Computed values

Formula	Space group	Method	Result
cubic NaO₃W	-	GGA-PBEsol	crystallographic density D_x 7.27 g cm⁻³; density of states at the Fermi level 0.19 per eV per atom
Mg2SbN	P63/mmc	r²SCAN+rVV10	crystallographic density D_x 4.63 g cm⁻³; formation energy ΔE_cp relative to the most competing phases 29 meV atom⁻¹; atomisation energy per atom 3.50 eV atom⁻¹; density of states at the Fermi level 0.10 per eV per atom
YPt₂B₂C (yttrium platinum borocarbide)	I4/mmm	GGA-PBE	crystallographic density D_x 10.91 g cm⁻³; formation energy ΔE_cp relative to the most competing phases 83 meV atom⁻¹; atomisation energy per atom 6.55 eV atom⁻¹; density of states at the Fermi level 0.40 per eV per atom
TiMoNi6	P-6m2	r²SCAN	crystallographic density D_x 8.96 g cm⁻³; atomisation energy per atom 5.01 eV atom⁻¹; density of states at the Fermi level 0.517 per eV per atom
PrPt	Pnma	r²SCAN+rVV10	crystallographic density D_x 11.50 g cm⁻³; formation energy ΔE_cp relative to the most competing phases -95 meV atom⁻¹; density of states at the Fermi level 0.52 per eV per atom
I₆Ir₂Na₃Y₄	Pm	r²SCAN+rVV10	crystallographic density D_x 5.68 g cm⁻³; formation energy ΔE_cp relative to the most competing phases 71 meV atom⁻¹; atomisation energy per atom 4.22 eV atom⁻¹; density of states at the Fermi level 0.35 per eV per atom
KLiNiC2	Cm	r²SCAN+rVV10	crystallographic density D_x 2.18 g cm⁻³; atomisation energy per atom 4.47 eV atom⁻¹
RuIrB4	Pmm2	r²SCAN	crystallographic density D_x 10.10 g cm⁻³; formation energy ΔE_cp relative to the most competing phases 38 meV atom⁻¹; atomisation energy per atom 6.57 eV atom⁻¹; density of states at the Fermi level 0.38 per eV per atom
Ca₄Hf₅N₈	P3̄m1	r²SCAN+rVV10	crystallographic density D_x 8.35 g cm⁻³; formation energy ΔE_cp relative to the most competing phases 30 meV atom⁻¹; atomisation energy per atom 6.52 eV atom⁻¹; density of states at the Fermi level 0.19 per eV per atom
B₂BeS₄	I4̄	r²SCAN	crystallographic density D_x 2.66 g cm⁻³; atomisation energy per atom 4.67 eV atom⁻¹
Sr2MoO5	P4mm	r²SCAN	crystallographic density D_x 4.49 g cm⁻³; formation energy ΔE_cp relative to the most competing phases 157 meV atom⁻¹; atomisation energy per atom 5.61 eV atom⁻¹
CuS₂Ti	R3m	r²SCAN	crystallographic density D_x 4.45 g cm⁻³; formation energy ΔE_cp relative to the most competing phases 77 meV atom⁻¹; atomisation energy per atom 4.73 eV atom⁻¹; density of states at the Fermi level 0.52 per eV per atom